DFT-PBEsol gives a 2-atom Al cluster on bare cubic TaN(100), distorted (lowest flat-lying form) (remark: a soft, vacancy-free slab, unlike the real crystal) a minimum Al–Al distance within the cluster of 2.88 Å, a closest contact with a surface N atom of 1.97 Å, a Bader net charge on the supported cluster (positive = electron-deficient) of 0.93 e, a net Hirshfeld spin moment of the cluster of 0.0 μB and a metal–support adhesion energy of the whole cluster, with the free cluster held in its adsorbed shape (positive if bound) of 5.46 eV.
r2SCAN+rVV10 predicts that Al_4 on the (101) face of α-cristobalite SiO<sub>2</sub>, single silanol number 4.9 OH/nm² (most stable isomer lying flat on the surface) (remark: may include a change of the surface itself; the flat form isn't level) has a minimum Al–Al distance within the cluster of 2.49 Å, a closest contact with a surface O atom of 2.00 Å, a Bader net charge on the supported cluster (positive = electron-deficient) of 0.35 e, a net Hirshfeld spin moment of the cluster of 0.0 μB and a metal–support adhesion energy of the whole cluster, with the free cluster held in its adsorbed shape (positive if bound) of 1.12 eV.